{"compound": "Ba2AlTaO6 (barium aluminum tantalate)", "space_group": "#47", "system": "in the unit cell of Pb2AlTaO6", "method": "hybrid DFT (HSE06)", "calculated smallest valence-to-conduction band gap at the same k-point [eV]": 2.592}
{"compound": "InGaAl3Sb5", "space_group": "R3m", "method": "DFT (PBEsol)", "elastic modulus C44 [GPa]": 24.26, "Poisson's ratio ν_H in the Hill approximation": 0.271, "estimated Vickers hardness (empirical correlation) [GPa]": 4.144, "aggregate compressional wave velocity V_P [km/s]": 4.254, "speed of sound (shear waves, polycrystal) [km/s]": 2.385, "Debye temperature from elastic wave velocities [K]": 254.1}
{"compound": "ZrPt2Se4Te2", "space_group": "#164", "method": "LDA (VWN)", "density of states N(E) averaged over approximately E_F ± 0.2 eV [states/eV per atom]": 0.302}
{"compound": "CaZnSi", "space_group": "#109", "method": "r2SCAN+D3(BJ)-ATM+SOC", "density of states N(E) averaged over approximately E_F ± 0.2 eV [states/eV per atom]": 0.389}
{"compound": "NbTa2MoB4", "space_group": "#38", "method": "DFT (PBEsol)", "bulk modulus B [GPa]": 302}
{"compound": "Ti2SeO", "space_group": "P-62m", "method": "vdW-DF-cx", "remark": "doubtful: it includes the strain energy of another functional's geometry", "ΔE_f [eV atom⁻¹]": -1.5}
{"compound": "CdAlSiN3", "space_group": "#4", "system": "(100) plane strained biaxially by +3%", "method": "HSEsol", "calculated bandgap energy [eV]": 3.2}
{"compound": "TiRuO3", "space_group": "#148", "method": "MACE-MPA-0 (machine-learned potential)", "remark": "doubtful: it relaxed to a cell whose proportions differ from the given one's by over 8%; without LO-TO splitting", "ω_max(Γ) [1/cm]": 548}
{"compound": "Cu2CdPbS2Se2", "space_group": "C2", "system": "+1.2% shear strain between [010] and [100]", "method": "hybrid DFT (HSE06)", "total energy per atom referenced to zero strain [meV atom⁻¹]": 0.345, "shear stress [GPa]": 0.385}
{"compound": "Mg4ZnS2Te2Se", "space_group": "#8", "method": "hybrid DFT (HSE06)", "calculated bandgap energy [eV]": 2.8}
{"compound": "BeCdGe2P4", "space_group": "I-4", "method": "hybrid DFT (HSE06)", "calculated smallest valence-to-conduction band gap at the same k-point [eV]": 2.043}
{"compound": "IrCu2Al3", "space_group": "P-3m1", "method": "hybrid DFT (HSE06)", "density of states N(E) averaged over approximately E_F ± 0.2 eV [states/eV per atom]": 0.212}
{"compound": "ZrNbGe2Sb2", "space_group": "#99", "system": "under biaxial strain of -3% in the (001) plane, other dimensions fixed", "method": "DFT (PBEsol)", "remark": "without LO-TO splitting", "ω_max(Γ) [1/cm]": 263}
{"compound": "CrAu5", "space_group": "Cmmm", "system": "-2.25% biaxial strain in the (001) plane, other dimensions held", "method": "DFT (r2SCAN)", "density of states N(E) averaged over approximately E_F ± 0.4 eV [states/eV per atom]": 0.305, "maximum phonon frequency at Γ (simulation cell) [1/cm]": 203.9, "max. atomic spin moment m_s [μ_B]": 3.900}
{"compound": "FeF4 (iron tetrafluoride)", "space_group": "#65", "method": "r2SCAN+rVV10", "remark": "not the ground state", "unit-cell edge length c [Å]": 3.003, "crystallographic density D_x [g/cm^3]": 3.636, "mean nearest-neighbour distance [Å]": 1.795, "shortest center-to-vertex distance in the F coordination polyhedron [Å]": 1.703, "maximum first-shell F–neighbour separation r_max [Å]": 1.933}
{"compound": "Zr3AgZn2", "space_group": "#123", "system": "under biaxial strain of +1.6% in the (001) plane, other dimensions fixed", "method": "PET-MAD-S 1.6 (machine-learned potential)", "total energy per atom referenced to zero strain [meV atom⁻¹]": 6.519, "average in-plane stress (σ_xx + σ_yy)/2 (tensile > 0) [GPa]": 3.347}